Ga substituting for one Al atom at a depth of 2.1 Å in Al/Ni-terminated NiAl(110) / BEEF-vdW on rescaled rev-vdW-DF2 geometries (remark: the same calculation in rev-vdW-DF2 missed its lab check on pure metals) / formation energy of substitutional Ga at the Al site relative to GaH3(g) − 3/2 H2(g) and Al(s) -0.75 eV / segregation energy ΔE_seg referenced to a like site 4.2 Å beneath the surface (negative values favour this site) 0.00 eV
interstitial F in amorphous In-Ga-Zn oxide (In:Ga:Zn = 10:1:1), at a site where it rests at charge -1 as a fluoride ion, with F bonded to In at 2.14 Å, In at 2.52 Å, In at 2.54 Å, Fermi level at the conduction band minimum, against ½F2 / DD-PBE0 (remark: a learned potential made the glass; not checked against measurements; one site in one model) / defect formation energy E^f[X^q] for q = -1 -3.43 eV
hydroxyl-covered wurtzite-type ZnO(0001) bearing 5.6 bridge-bonded OH groups per square nanometer, N atom (in C6H18HfN3; bonded to 2 C and Hf) of the adsorbed product of the step O-H* + Hf(NMe2)4 → O-Hf(NMe2)3* + HNMe2, surface coverage 0.92 nm⁻² / PBEsol ΔSCF on r2SCAN+rVV10 geometries (remark: not checked against measurements; the slab has an unscreened polarization field; the product may have lower forms) / N 1s XPS chemical shift vs. N bonded to 2 C and one Hf in gaseous tetrakis(dimethylamido)hafnium -1.80 eV
amorphous Al2O3 film surface with an areal OH density of 7.2/nm², reaction O-H* + MoCl5 → O-MoCl4* + HCl at a full inhibitor layer of 1,3-diisopropylimidazol-2-ylidene (bound by IiPr → IiPr*; 0.9 per nm²), in-plane cell area 1.11 nm², pressure of the gas 10 Pa / transition-state theory on rev-vdW-DF2//r2SCAN+rVV10 (remark: not checked against measurements; one patch of a glass that a learned potential made; the slab has a lower form; with estimated vibrations) / log₁₀ of the net reaction rate per surface site (s⁻¹) at 250 °C, side reactions ignored 4.1 / log₁₀ of the net reaction rate per surface site (s⁻¹) at 400 °C, side reactions ignored 4.1 / log₁₀ of the net reaction rate per surface site (s⁻¹) at 550 °C, side reactions ignored 4.0
Cl-terminated m-HfO2(-111) (9.2 Cl nm⁻²), reaction Hf* + 4 Cl* + 2 THF(g) → Hf vacancy + HfCl4(THF)2(g) at a top Hf atom (originally bonded to 4 O and 3 Cl), 1.31 nm² surface cell / ωB97M-V//r2SCAN+rVV10 (remark: not checked against measurements; includes the strain of a crowded layer; may include a rearrangement of the surface) / overall reaction energy, normalized per atom removed -0.28 eV
reaction Al(CH3)2(Cp)* → Al(CH3)2* + (Cp)* on Al-terminated RuAl(100) / rev-vdW-DF2 (remark: this method missed its lab check) / barrier height from the adsorbed reactant to the transition state 0.19 eV / TS energy vs. gas-phase reactant -1.43 eV
free-standing (100) film of 8 cation layers cut from body-centred tetragonal (P42/mnm) GaN, indexing cell: 5.5 × 5.5 × 3.2 Å, adsorbates: none / r2SCAN+rVV10 (remark: not checked against measurements) / effective CN in cation plane 1, numbered from the surface inward and averaged over both faces 3.4 / effective CN in cation plane 2, numbered from the surface inward and averaged over both faces 3.9 / effective CN in cation plane 3, numbered from the surface inward and averaged over both faces 4.0 / effective CN in cation plane 4, numbered from the surface inward and averaged over both faces 4.0
monoclinic gallium oxide, O vacancy, 3-fold O site (2 Ga_oct neighbors), q = 0, n_def = 1e20 cm⁻³, isotropic average / r2SCAN + T-matrix and Boltzmann transport (remark: this method missed its lab check; a lower structure may have been missed; this charge state may not be the stable one) / κ_ph at T = 200 K 22.8 W m⁻¹ K⁻¹ / κ_ph at T = 400 K 11.3 W m⁻¹ K⁻¹ / κ_ph at T = 600 K 7.62 W m⁻¹ K⁻¹
clean tungsten (110) surface, reaction HfCp(NMe2)3 → C11H22HfN3* + H* (by C-H scission; HfCp(NMe2)3 = (cyclopentadienyl)tris(dimethylamido)hafnium) at a full inhibitor layer of 1,3-dimethylimidazol-2-ylidene (bound by IMe → C5H7N2* + ½ H2; 3.4 per nm²), less one molecule per cell,, in-plane cell area 1.48 nm², pressure of the gas 10 Pa / transition-state theory on rev-vdW-DF2//r2SCAN+rVV10 (remark: not checked against measurements; its electronic state is in doubt; with estimated vibrations) / Arrhenius activation energy of the surface reaction starting from the adsorbed state at 250 °C 0.22 eV / decadic logarithm of the rate coefficient in s⁻¹ for reaction out of the adsorbed state at 250 °C 6.1
AlCl3 adsorbed on silanol-terminated α-cristobalite SiO2(101), 4.9 single (non-geminal) silanols per nm², molecular adsorbate, areal density 0.61 nm⁻² / r2SCAN+rVV10 / Q_Bader(adsorbate), net 0.03 e / adsorption-induced vacuum level shift 0.56 eV
Ge(100)-(2×1) with 0.5 ML SH and 0.5 ML H, one of each per dimer, every SH on the same side of the dimer row, reaction S-H* + SiMe3(NMe2) → S-SiMe3* + HNMe2 (first ligand exchange), 1.28 nm² surface cell / HSE06-D3(BJ)//r2SCAN+rVV10 (remark: not checked against measurements) / energy of adsorption before reaction, with negative values for bound states -0.63 eV / reaction energy with both reactants and products at infinite separation -0.60 eV / E(adsorbed products) − E(separated reactants), before desorption -1.01 eV / desorption energy of the gas-phase product 0.41 eV
H-terminated Si(110), reaction Ga(CH3)3(g) + H* → Ga(CH3)2* + CH4(g) (exchange with a surface group; the two bonds swap partners) at a surface Si atom, 1.25 nm² supercell / r2SCAN+rVV10 (remark: its k-points omit Γ, so the gap may be too wide) / slab HOMO energy vs. vacuum before reaction -5.30 eV / vacuum-referenced LUMO level of the slab prior to the reaction -3.23 eV / post-reaction HOMO level of the slab relative to E_vac (any gaseous by-product removed) -5.09 eV
the reaction Rh(CH2CHCH2)3* → Rh(CH2CHCH2)2(CH2CHCH)* + H* on Al/Rh-terminated RhAl(110) / harmonic transition-state theory on rev-vdW-DF2 (remark: this method missed its lab check on barriers; the barrier may be too low, as DFT didn't follow the whole path) / log10(k_1/s⁻¹), forward step, T = 200 °C 8.0 / log10(k_1/s⁻¹), forward step, T = 300 °C 8.9 / log10(k_1/s⁻¹), forward step, T = 400 °C 9.5 / 300 °C reverse rate constant per site at unit coverages, log10(k/s⁻¹) -5.7 / log10 of the fraction of gas-phase collisions with the surface that lead to reaction at 300 °C -1.8
gaseous WCl5(py), py: pyridine / ωB97M-V//PBE0-D3(BJ) / ground-state spin multiplicity, M = 2S + 1 2
gas-phase reaction SiCl2F2 → SiClF2 + Cl / a collision-limit estimate on ωB97M(2)//PBE0-D3(BJ) with Lindemann falloff (remark: not checked against measurements) / log10(k_max / s⁻¹) at 300 °C in 100 Pa N2, with k_max an upper bound on the rate constant -27.1
reaction Ti(CH3CH(CH2)CH3)CpCl2* + H* → TiCpCl2* + CH3CH(CH3)CH3* on Al-terminated γ-TiAl(110) / harmonic transition-state theory on optB88-vdW//rev-vdW-DF2 (remark: the same calculation in rev-vdW-DF2 missed its lab check on barriers; the barrier may be far too high, as the path may not begin at the reactant's lowest pose) / log10 of the forward rate coefficient in s⁻¹ per surface site at 200 °C, for unit coverages of the reactants -1.2 / log10 of the forward rate coefficient in s⁻¹ per surface site at 300 °C, for unit coverages of the reactants 1.4 / log10 of the forward rate coefficient in s⁻¹ per surface site at 400 °C, for unit coverages of the reactants 3.2 / 300 °C reverse rate constant per site at unit coverages, log10(k/s⁻¹) -6.7